Simulation summary

Q: What does PBEsol ΔSCF on r2SCAN+rVV10 geometries give for a C atom (in C5H13O2Si; bonded to 3 H and O; one of 2 alike) of the adsorbed product of the step O-H* + Si(nPr)(OMe)3 → O-Si(nPr)(OMe)2* + MeOH on am-SiO2 with a surface OH concentration of 4.1 per nm² (surface coverage 0.69 nm⁻²) (remark: not checked against measurements; one small patch, and a learned potential made the glass; the surface is metastable, as it has a lower form; the product may have lower forms)?
A: The core-level C 1s binding-energy shift (relative to C bonded to 3 H and O in gaseous Si(nPr)(OMe)3, a mean over 3 such atoms) is 0.32 eV.